First-principles data

Formula & Space group & Case & Functional & Remark & Result \\
\hline
monoclinic Ti4Se3S & C2 & - & r²SCAN & - & density 5.785 g/cm³; mean distance to the nearest neighbour 2.545 Å; lattice constant a 4.744 Å; lattice constant b 11.75 Å; lattice constant c 4.743 Å; β of the conventional cell 90.12 ° \\
rhombohedral RaSiCl6 & R-3 & - & PET-MAD-S 1.6 (machine-learned potential) & without LO-TO splitting & highest zone-center phonon 370 cm⁻¹ \\
tetragonal CdPb4S5 & I4 & - & HSE & - & calculated smallest direct gap 1.562 eV; hole mass (harmonic mean over directions) 0.356 m_e \\
Y2C3 & I-43d & +0.8% uniaxial strain along [001] & GGA-PBEsol & - & volume 13.5 Å³ per atom \\
cubic CuMg2 & Fm-3m & - & RPA@r2SCAN & - & energy relative to the P-3m1 structure -26.34 meV/atom \\
tetragonal Bi3Ag4Zn4Sb & I4mm & - & HSE & doubtful: it relaxed to a cell whose proportions differ from the given one's by over 8% & density of states within about 0.4 eV of the Fermi level 0.282 states/eV per atom \\
SnGe5 & P21/m & +1.5% biaxial strain in the (001) plane, other dimensions held & GFN1-xTB (tight binding) & - & energy relative to the unstrained cell 5.302 meV/atom; mean in-plane stress, positive in tension 2.150 GPa \\
orthorhombic GaScGe & Cmcm & - & HSE & - & formation energy -0.58 eV per atom \\